interstitial oxygen near the interface between amorphous HfO$_2$ and the underlying amorphous In$_2$O$_3$, 2.9 Å into the amorphous In2O3 from interface 2, bonded to 1 Hf + 2 In at charge +1, bonded to 4 In at charge -2 by r²SCAN (remark: one site in one model; one charge is only metastable; the glass itself may hold the carrier; the defect moves or rebonds away from this site; not converged with the cell's size; the same calculation in HSE06 missed its lab check) → (0/-2) charge transition level above the a-In$_2$O$_3$ VBM 1.28 eV